First-principles data

1. one W atom on free-standing graphene with a six-atom hole (one ring) whose 6 rim atoms are replaced by O: rev-vdW-DF2 on r2SCAN+rVV10 geometries (remark: the same calculation in r2SCAN+rVV10 missed its lab check) E$_{bind}$ at the most favourable binding site, free-atom reference, positive when bound 1.15 eV, saddle-point energy for passing through, measured from the free-atom limit 0.00 eV, ΔE$_{min}$ (ref. adatom on pristine sheet) -0.47 eV, ΔE$_{TS}$ for passing through the sheet (ref. adatom on pristine sheet) 0.68 eV
2. one Rh atom on substrate-free monolayer 1H-MoTe$_{2}$ with an isolated O_Te point defect in the top Te sublayer: RPBE on r2SCAN+rVV10 geometries (remark: the same calculation in r2SCAN+rVV10 missed its lab check) E$_{bind}$ at the most favourable binding site, free-atom reference, positive when bound 2.66 eV, saddle-point energy for passing through, measured from the free-atom limit -1.88 eV, ΔE$_{min}$ (ref. adatom on pristine sheet) -0.16 eV, ΔE$_{TS}$ for passing through the sheet (ref. adatom on pristine sheet) 0.62 eV
3. one Mo atom on free-standing pristine graphene: r2SCAN+rVV10 (remark: this method missed its lab check) E$_{bind}$ at the most favourable binding site, free-atom reference, positive when bound 0.30 eV, saddle-point energy for passing through, measured from the free-atom limit 7.02 eV, energy at the most stable site relative to bulk Mo 5.70 eV, energy change on moving one Mo atom from the bulk to the transition state for crossing the sheet 13.02 eV
4. one Au atom on substrate-free monolayer 1H-MoSe$_{2}$ with an isolated O_Se point defect in the top Se sublayer: RPBE on r2SCAN+rVV10 geometries (remark: the same calculation in r2SCAN+rVV10 missed its lab check) E$_{bind}$ at the most favourable binding site, free-atom reference, positive when bound 0.27 eV, saddle-point energy for passing through, measured from the free-atom limit 3.90 eV, ΔE$_{min}$ (ref. adatom on pristine sheet) 0.05 eV, ΔE$_{TS}$ for passing through the sheet (ref. adatom on pristine sheet) 4.22 eV
5. one Zn atom on free-standing monolayer 1T-ZrS2 with one S vacancy in the upper face: rev-vdW-DF2 on r2SCAN+rVV10 geometries (remark: the same calculation in r2SCAN+rVV10 missed its lab check) E$_{bind}$ at the most favourable binding site, free-atom reference, positive when bound 0.87 eV, saddle-point energy for passing through, measured from the free-atom limit 0.98 eV, ΔE$_{min}$ (ref. adatom on pristine sheet) -0.92 eV, ΔE$_{TS}$ for passing through the sheet (ref. adatom on pristine sheet) 0.93 eV
6. one Sr atom on free-standing graphene with a divacancy rebuilt as three pentagons and three heptagons: HSE06+rVV10 on r2SCAN+rVV10 geometries (remark: the same calculation in r2SCAN+rVV10 missed its lab check) E$_{bind}$ at the most favourable binding site, free-atom reference, positive when bound 3.35 eV, saddle-point energy for passing through, measured from the free-atom limit 6.84 eV, ΔE$_{min}$ (ref. adatom on pristine sheet) -2.34 eV, ΔE$_{TS}$ for passing through the sheet (ref. adatom on pristine sheet) 7.86 eV
7. one Cr atom on freestanding graphene with a single C vacancy surrounded by 3 substitutional N atoms in place of its rim atoms: RPBE on r2SCAN+rVV10 geometries (remark: the same calculation in r2SCAN+rVV10 missed its lab check) E$_{bind}$ at the most favourable binding site, free-atom reference, positive when bound 3.16 eV, ΔE$_{min}$ (ref. adatom on pristine sheet) -3.21 eV
8. single Mo atom on freestanding GaS monolayer with one S vacancy in the top S layer: rev-vdW-DF2 on r2SCAN+rVV10 geometries (remark: the same calculation in r2SCAN+rVV10 missed its lab check) E$_{bind}$ at the most favourable binding site, free-atom reference, positive when bound 5.14 eV, saddle-point energy for passing through, measured from the free-atom limit -0.98 eV, ΔE$_{min}$ (ref. adatom on pristine sheet) -4.36 eV, ΔE$_{TS}$ for passing through the sheet (ref. adatom on pristine sheet) -0.20 eV
9. single Re atom on freestanding monolayer h-BN with a single B vacancy whose 3 rim atoms are exchanged for O: rev-vdW-DF2 on r2SCAN+rVV10 geometries (remark: the same calculation in r2SCAN+rVV10 missed its lab check; a second code binds it more weakly) E$_{bind}$ at the most favourable binding site, free-atom reference, positive when bound 0.58 eV
10. Ru (ruthenium) (P6$_{3}$/mmc, no. 194), pair of carbon interstitials, periodic simulation cell of 96 sites: RPBE on rescaled r2SCAN geometries (remark: not checked against measurements; may not be converged with the cell's size; may not be converged with the k-mesh) E$_{bind}$ for the most energetically favourable geometry found (positive if bound) 0.043 eV
11. one Zr atom on free-standing graphene with a trivacancy: RPBE on r2SCAN+rVV10 geometries (remark: the same calculation in r2SCAN+rVV10 missed its lab check) E$_{bind}$ at the most favourable binding site, free-atom reference, positive when bound 7.90 eV, saddle-point energy for passing through, measured from the free-atom limit -7.80 eV, ΔE$_{min}$ (ref. adatom on pristine sheet) -6.51 eV, ΔE$_{TS}$ for passing through the sheet (ref. adatom on pristine sheet) -6.41 eV
12. single Mn atom on Se-deficient freestanding monolayer 1H-MoSe$_{2}$, one Se atom removed from the top surface: RPBE on r2SCAN+rVV10 geometries (remark: the same calculation in r2SCAN+rVV10 missed its lab check) E$_{bind}$ at the most favourable binding site, free-atom reference, positive when bound 2.83 eV, saddle-point energy for passing through, measured from the free-atom limit 0.01 eV, ΔE$_{min}$ (ref. adatom on pristine sheet) -2.66 eV, ΔE$_{TS}$ for passing through the sheet (ref. adatom on pristine sheet) 0.18 eV